First-principles data

| Crystal | Symmetry | Case | Method | Remark | Result |
|---|---|---|---|---|---|
| Sc₂HfGa(110) | P4/mmm | slab thickness = 4.5 Å | HSE12s | - | theoretical band-gap energy 0.00 eV |
| Nb4AlC3 | P63/mmc | Li substituting for Al, 12.5% Li | BEEF-vdW | - | density of states within about 0.4 eV of the Fermi energy 0.276 states/eV per atom |
| wolframite-type indium orthoniobate | - | molybdenum atom occupying a niobium lattice site (Mo_Nb), 1 of 4 replaced | PBEsol | - | energy of substitution 3.22 eV |
| Pb₄CdS₃Se₂ | I4mm | - | r²SCAN | - | heat of formation -0.66 eV/atom |
| NaBTiO4 | I-4 | (100) surface, 12.3 Å film | HISS | - | IP 6.61 eV |
| NbWSi₃C₅ | P3m1 | neutral niobium vacancy defect (Vac_Nb), 40-atom simulation cell | N12 | - | density of states within about 0.4 eV of the Fermi energy 0.262 states/eV per atom |
| Sc2SbTe | R-3m | - | PBEsol | - | density of states within about 0.4 eV of the Fermi energy 0.514 states/eV per atom |
| LiH₂OCl | Pmma | phosphorus atom occupying an oxygen lattice site (P_O), 1 of 8 replaced | r²SCAN | - | energy of substitution 5.60 eV |
| Co₃Cu₂NiAl₆ | Pm | - | EAM (force field) | - | highest Γ-point phonon frequency of the simulation cell 325.5 cm^-1 |
| K₂Li₂PbO₄ | C2/m | neutral fluorine in an interstitial position (Fᵢ), 27-atom simulation cell | r²SCAN | - | displacement d_max of the most displaced host atom 0.542 Å |
| SrSbO₂Cl(100) | Cmcm | slab thickness = 11.3 Å | HSE12 | - | IP 6.85 eV |
| Cr3Si4 | I4/mmm | (110) surface, 6.4 Å film | r2SCAN+rVV10 | - | density of states within about 0.2 eV of the Fermi energy 0.471 states/eV per atom |
| SrCaSn(110) | F-43m | slab thickness = 13.6 Å | HSE06 | - | theoretical E_g (direct) 0.828 eV |
| HfPtTe₄ | P-3m1 | - | MVS | doubtful | density of states within about 0.4 eV of the Fermi energy 0.160 states/eV per atom |
| Cd₃ZnSe₃Te | R3m | neutral selenium on the tellurium site (Se_Te), 32 atoms per supercell, pure elements as reference | r²SCAN | - | formation enthalpy -0.50 eV |
| Cd4SeTe3 | Pc | neutral Te vacancy (site 2 of 3), 32-atom cell, from the pure elements | LDA | doubtful: it includes the strain energy of another functional's geometry | formation enthalpy 2.79 eV |